HSE06-D3(BJ)//r2SCAN+rVV10 predicts that the etch step (*O)3SiH + HF(g) + NH3(g) → (*O)2SiHF + *OH + NH3(g) (HF breaking the Si-O back bond, with NH3 as the proton's relay) on α-cristobalite SiO2(101) with 4.9 Si-H per nm² (cell area 1.63 nm²) (remark: not checked against measurements; a better way to the gas may need less) has a desorption energy of the gas-phase product of 0.61 eV.